1. CdZn5SeTe5 (P3m1, trigonal), neutral Se antisite on the Te site (Se_Te) (site 3 of 5), 36-atom cell: DFT-LDA calculated largest spacing between adjacent energy levels near the Fermi level 0.739 eV, calculated occupied-unoccupied gap 0.739 eV
2. In2Ga2Al3P7 (R3m, rhombohedral), neutral Ga vacancy (V_Ga) (site 2 of 2), 42-atom cell: PBEsol+SOC (remark: doubtful: the moment doesn't fit the electron count, so bands are partly filled on this k-mesh) total magnetization of the cell 2.023 μ_B, maximum local spin moment 0.229 μ_B, largest single-atom μ_orb (magnitude) 0.001 μ_B
3. In4GaBAs6 (P1, triclinic), neutral Ga antisite on the In site (Ga_In) (site 4 of 4), 36-atom cell, from the pure elements: r2SCAN meta-GGA defect formation enthalpy ΔHf -0.27 eV
4. half-Heusler TiIrAs: DFT (PBEsol) ΔHf -0.84 eV atom⁻¹
5. BaTeSe (Imm2, orthorhombic), neutral Se vacancy (V_Se) (next to 2 Te), 36-atom cell, from the pure elements: r2SCAN+D4 defect formation enthalpy ΔHf 1.15 eV
6. CaRhBi(010) slab (Pnma, orthorhombic), 9.3 Å film: rev-vdW-DF2 average DOS within approximately ±0.2 eV of the Fermi level 0.715 states/eV per atom
7. VCo2Si3 (R3m, rhombohedral), Mn incorporated on the Co sublattice (Mn_Co) (next to 5 Si and 3 V), 1 in 8: AM05 average DOS within approximately ±0.4 eV of the Fermi level 0.640 states/eV per atom
8. La5B2N4O2 (P-1), neutral La vacancy (6-fold site), 26-atom cell: DFT (PBEsol) (remark: doubtful: it relaxed to a cell whose proportions differ from the given one's by over 8%) average DOS within approximately ±0.4 eV of the Fermi level 0.160 states/eV per atom
9. MgPb2I6 (C2/m, monoclinic): HSE06+D3 calculated Eg (direct) 3.470 eV
10. Nb3O2N (P4/mmm): HSE06 hybrid DFT average DOS within approximately ±0.4 eV of the Fermi level 0.148 states/eV per atom
11. InCoSb (F-43m, cubic): GAM average DOS within approximately ±0.4 eV of the Fermi level 0.785 states/eV per atom
12. MgLa2Rh4Si3 (P-4m2, tetragonal): mTASK average DOS within approximately ±0.4 eV of the Fermi level 0.508 states/eV per atom
13. VMoAs4 (Cm, monoclinic), Sn incorporated on the As sublattice (Sn_As) (next to 3 As, 2 Mo and 1 V), 1 in 24: DFT (PBEsol) average DOS within approximately ±0.4 eV of the Fermi level 0.446 states/eV per atom
14. ZrNiCuZn (F-43m, cubic), Mn incorporated on the Ni sublattice (Mn_Ni), 1 in 8: r2SCAN meta-GGA substitution energy E_sub 1.04 eV
15. InAl2NP2(100) slab (I-4m2, tetragonal), 5.6 Å film: r2SCAN meta-GGA surface energy per unit area 0.95 J/m2
16. TiSnSe4 (C2/m, monoclinic), atomically thin sheet, 4 layers: HSE12 calculated E_gap 0.00 eV